## crystalline NbC in contact with a-Al2O3, with 2 interfacial O atoms per nm²
r2SCAN results
remark: a learned potential made the glass
vacuum WF of the gate electrode with the dielectric removed: 5.426 eV
unrelaxed work of separation: 2.463 J m⁻²

## P-4m2 InGaSb2 (001) [zincblende (100)] on F-43m CuI (110)
r2SCAN+rVV10 with HSE06 band edges results
valence-band edge of the film above that of the substrate: 0.65 eV
conduction-band edge of the film above that of the substrate: -1.79 eV